Formula	Space group	System	Method	Remark	⁶⁹Ga isotropic hyperfine coupling [MHz]	Axial hyperfine coupling constant b of ⁶⁹Ga (with A∥ = a + 2b) [MHz]
beta-Ga2O3	-	complex formed by a H interstitial defect and a Ca dopant on a Ga site (H_{i}–Ca_{Ga}), charge +1, spin 1/2, on the Ga site with 6 O at a mean 2.00 Å, about C1 symmetry, nucleus: Ga with 6 O at 1.94 to 2.07 Å, 2.07 Å from the atom with the most spin	DD-PBE0 on HSE06 geometries	the isotropic part lacks core polarization	-42.4	-0.51
wurtzite GaN	P63mc	Be on Ga's site next to P on N's site, charge 0, spin 1/2, about Cs symmetry, nucleus: Ga with 4 N at 1.97 to 1.98 Å, 3.14 Å from the atom with the most spin	r²SCAN on HSE06 geometries	the isotropic part lacks core polarization; in a test radical the isotropic part was over 25% off the all-electron value	-15.6	1.08